When CaAuZn2Ga [I4mm, tetragonal] is calculated with r²SCAN, the bulk modulus is 73 GPa.
We ran SevenNet-l3i5 (machine-learned potential) on Mo4Ag [I4/m, tetragonal] and found that its bulk modulus is 210 GPa.
When V2CTe [P6_3/mmc, hexagonal] is calculated with r²SCAN, the bulk modulus is 151 GPa.
We ran MACE-MPA-0 (machine-learned potential) on Na2ThAs2 [P-3m1] (on the lattice of Na2ThP2) and found that its bulk modulus is 64 GPa.
We ran PBEsol on ordered Ge0.5Si0.5O2 [Cmmm, orthorhombic] (on the lattice of SnSiO4) and found that its bulk modulus is 114 GPa.
We ran SevenNet-l3i5 (machine-learned potential) on CoNiV2As4 [P-3m1, trigonal] and found that its bulk modulus is 156 GPa.
We ran PET-OMat-S (machine-learned potential) on Al3In2P2Sb3 [Cm, monoclinic] and found that its bulk modulus is 52 GPa.
When Au4AgGa [Cmmm] (on the lattice of Au4CuGa) is calculated with r²SCAN, the bulk modulus is 189 GPa.
We ran PET-OMat-S (machine-learned potential) on NiIn4 [Im-3m, cubic] and found that its bulk modulus is 55 GPa.
We ran optB88-vdW on antiperovskite Ca3SnO [Pm-3m] and found that its bulk modulus is 59 GPa.
We ran PET-OMAD-S (machine-learned potential) on Ba2HfO4 [I4/mmm, tetragonal] and found that its bulk modulus is 114 GPa.
We ran MACE-MPA-0 (machine-learned potential) on FeNi2Al4 [I4/mmm, tetragonal] and found that its bulk modulus is 140 GPa.
When Pd5Ag2Bi [I4/mmm, tetragonal] is calculated with PET-MAD-S 1.6 (machine-learned potential), the bulk modulus is 128 GPa.
We ran PET-MAD-S 1.6 (machine-learned potential) on Ti5Pt3 [P-4m2] and found that its bulk modulus is 169 GPa.
We ran PBEsol on TaMo2C2 [R-3m, rhombohedral] and found that its bulk modulus is 305 GPa.
We ran MACE-MPA-0 (machine-learned potential) on IrCo2AgAl4 [C2, monoclinic] and found that its bulk modulus is 162 GPa.
We ran PET-OMAD-S (machine-learned potential) on Sc2SbTe [Pmmn, orthorhombic] and found that its bulk modulus is 69 GPa.
When MnMoP2 [P6_3/mmc, hexagonal] is calculated with PBEsol, the bulk modulus is 205 GPa.
We ran PET-OMat-S (machine-learned potential) on ZrIn2Ga [I4/mmm, tetragonal] and found that its bulk modulus is 85 GPa.
When BaAlCuS3 [Cmcm, orthorhombic] is calculated with PET-MAD-S 1.6 (machine-learned potential), the bulk modulus is 66 GPa.
When FeNiCu2 [I-4m2] is calculated with LDA, the bulk modulus is 211 GPa.
When Pt4Au3Sn [I4/mmm] is calculated with PBEsol, the bulk modulus is 213 GPa.
We ran PET-OMat-S+D3(BJ) (machine-learned potential) on Ca4As2HBr [R-3m, rhombohedral] and found that its bulk modulus is 34 GPa.
We ran PET-OMAD-S (machine-learned potential) on YTiPt2 [P4/mmm] and found that its bulk modulus is 144 GPa.
When Al7P4As3 [R3m, rhombohedral] is calculated with MACE-MPA-0 (machine-learned potential), the bulk modulus is 90 GPa.
As measured, MgS (Fm-3m) has a bulk modulus of 78.9 GPa. We ran PBEsol on NiAs-type magnesium sulfide [P6_3/mmc, hexagonal] and found that its bulk modulus is 78 GPa.
We ran PBEsol on PbHg2STe2 [P3m1, trigonal] and found that its bulk modulus is 29 GPa.
We ran SevenNet-0 (machine-learned potential) on Co2Ga3 [P-3m1, trigonal] and found that its bulk modulus is 125 GPa.
We ran EAM (force field) on Co3Pd [Pmmn] and found that its bulk modulus is 179 GPa.
When Cd3BN3 [P4/mmm, tetragonal] is calculated with r²SCAN, the bulk modulus is 118 GPa.
We ran MACE-MPA-0 (machine-learned potential) on tau-MnAl [P4/mmm] (remark: doubtful: it relaxed to a cell whose proportions differ from the given one's by over 8%) and found that its bulk modulus is 146 GPa.
We ran PET-OMat-S (machine-learned potential) on Ru5Al6 [Immm, orthorhombic] and found that its bulk modulus is 167 GPa.